Calculated properties

Crystal, Symmetry, Case, Method, Remark, Result
ordered AlAs₀.₅Sb₀.₅ (112̄0) surface, R3m, 4.2 Å film, PBEsol, -, ionisation energy 5.28 eV
HfNBr, Pmmn, "neutral N-on-Br antisite, 24-atom cell", PBE+D3(BJ), doubtful, largest atomic spin magnetic moment 1.268 Bohr magnetons
ordered Zr₃Co₂Ge₀.₅Si₂.₅, Cm, "neutral O in an interstitial position (Oᵢ), 48-atom cell, from the pure elements", PBEsol, -, formation energy E_f -4.19 eV
IrSnO4, Cmmm, "(100) surface, 10.0 Å film", PBE, -, E_vac − EF 6.51 eV
AgAuF₅Li₃, Imm2, -, PET-MAD-S 1.6 (machine-learned potential), -, E_form -2.22 eV atom⁻¹
ordered Sn₀.₁₂₅Si₀.₈₇₅C, Pm, "neutral missing C atom (VC) (site 6 of 8), 32-atom cell, from the pure elements", PBE+D3, doubtful: it includes the strain energy of another functional's geometry, formation energy E_f 4.05 eV
baddeleyite-type HfO₂ (010) surface, -, 10.3 Å film, LDA, doubtful: it includes the strain energy of another functional's geometry, specific surface energy 2.95 J/m2
C₂K₂Pd (112̄0) surface, P3̄m1, 5.2 Å film, LDA, -, specific surface energy 0.40 J/m2